With r²SCAN, we obtain for ThZr₂GeO₈ in C2, no. 5 a theoretical density of 6.94 g/cm³ and an atomization energy per atom of 7.01 eV/atom.

With r²SCAN+U, we obtain for Fe₂F₉ in R32, no. 155 a theoretical density of 3.55 g/cm³ and a formation energy ΔE_cp relative to the most competing phases of 29 meV atom⁻¹.

Calculations on PaS in Fm-3m, no. 225 with r²SCAN yield a theoretical density of 10.38 g/cm³, a formation energy ΔE_cp relative to the most competing phases of -80 meV atom⁻¹, an atomization energy per atom of 6.33 eV/atom and a Fermi-level density of states of 1.89 per eV per atom.

With r²SCAN, we obtain for Pd2Cu11Zn7 in P4/mmm a theoretical density of 9.11 g/cm³, an atomization energy per atom of 3.23 eV/atom and a Fermi-level density of states of 0.255 per eV per atom.